According to r2SCAN meta-GGA, Ca2TeF2 (#69) has a static dielectric constant of 14.0.
According to HSE06 hybrid DFT, In4Ga3Sb2As5 (R3m) has a calculated direct gap E_g,dir of 0.153 eV.
At the HSE06 hybrid DFT level, MgFeO4 (#30) shows a ΔE_f of -1.16 eV/atom.
At the WC level, ZnCd5S4Te2 (P1) (remark: doubtful: it includes the strain energy of another functional's geometry) shows a ΔE_f of -0.53 eV/atom.
At the MN15-L level, Ga2ZnGeO6 (R3) shows a hole effective mass (harmonic mean over directions) of 1.865 m_0.
According to DFT (PBEsol), RbHg2InSe4 (#23) has a B_0 of 18 GPa.
At the r²SCAN+rVV10 level, TaVIr2O8 (#71) shows a calculated band-gap energy of 0.00 eV.
According to MN15-L, Sc2ZnGeO6 (#146) has a calculated direct gap E_g,dir of 4.340 eV.
At the EAM (force field) level, AgTi4 (#139) shows a B_0 of 98 GPa.
According to r2SCAN meta-GGA, Mg3Zn3S5Se (P3m1) has a V/N of 21.6 A^3/atom.
At the r2SCAN meta-GGA level, YRhNi2 (#12) shows a magnetic moment of 0.28 μB/atom.
At the r2SCAN meta-GGA level, Pb2CdS3 (#71) ((001) plane strained biaxially by +4.5%, remaining dimensions unchanged) (remark: without LO-TO splitting) shows a highest Γ-point phonon frequency of 213 cm-1.